Computed values

compound	system	method	remark	result
free-standing (110) slab of monoclinic (P21/c) HfO2 with 8 cation layers	O → 2 F substitution, 2 per 38 Å² on each side	r2SCAN+rVV10	not checked against measurements	spacing between cation layers 1 and 2 (counted from the surface, mean of both faces) 1.556 Å; spacing between cation layers 2 and 3 (counted from the surface, mean of both faces) 2.059 Å; spacing between cation layers 3 and 4 (counted from the surface, mean of both faces) 1.533 Å; spacing between cation layers 4 and 5 (counted from the surface, mean of both faces) 2.081 Å
free-standing (-101) slab of monoclinic (P21/c) Hf0.5Zr0.5O2 with 12 cation layers	alternating Hf/Zr atomic layers, clean surfaces	r2SCAN+rVV10	not checked against measurements	spacing between cation layers 1 and 2 (counted from the surface, mean of both faces) 1.789 Å; spacing between cation layers 2 and 3 (counted from the surface, mean of both faces) 1.938 Å; spacing between cation layers 3 and 4 (counted from the surface, mean of both faces) 1.998 Å; spacing between cation layers 4 and 5 (counted from the surface, mean of both faces) 1.954 Å; spacing between cation layers 5 and 6 (counted from the surface, mean of both faces) 1.974 Å; spacing between cation layers 6 and 7 (counted from the surface, mean of both faces) 1.973 Å
free-standing (111) slab of monoclinic (P21/c) ZrO2 with 5 cation layers	clean surface, 1×2 supercell	r2SCAN+rVV10	not checked against measurements	spacing between cation layers 1 and 2 (counted from the surface, mean of both faces) 2.832 Å; spacing between cation layers 2 and 3 (counted from the surface, mean of both faces) 2.846 Å